Calculated properties

r²SCAN run on PdPt4 [I4/m], (121) surface finished: surface energy γ = 1.66 J/m^2
r²SCAN run on (211) Sr8Al11SbO24Se2 surface [P-4] finished: surface energy γ = 1.09 J/m^2
r2SCAN+rVV10 run on (110) half-Heusler TiNiSb surface finished: surface energy γ = 1.35 J/m^2
r2SCAN+rVV10 run on (001) ordered Hf0.5Ti1.5N surface [Amm2] finished: surface energy γ = 2.73 J/m^2